r2SCAN+rVV10 run on La3In5S12 [Ia-3d, No. 230] finished: formation enthalpy = -1.44 eV atom⁻¹
r2SCAN+rVV10 run on Tl2PbHfSe4 [C2/c, No. 15] finished: formation enthalpy = -0.95 eV atom⁻¹
r2SCAN meta-GGA run on CaPd2Al9 [I4_1/amd, No. 141] finished: formation enthalpy = -0.42 eV atom⁻¹
r2SCAN+rVV10 run on Cs2RbAs [P63/mmc] finished: formation enthalpy = -0.46 eV atom⁻¹
r2SCAN meta-GGA run on Y2Ni4GeP3 [P4mm] finished: formation enthalpy = -1.00 eV atom⁻¹
r2SCAN meta-GGA run on Ti6Ni5Ru [C2/m, No. 12] finished: formation enthalpy = -0.42 eV atom⁻¹
r2SCAN+U+rVV10 run on CsMoH2Cl8 [P-1, No. 2] finished: formation enthalpy = -1.07 eV atom⁻¹
r2SCAN meta-GGA run on BaRhZn2In [P4/mmm, No. 123] finished: formation enthalpy = -0.42 eV atom⁻¹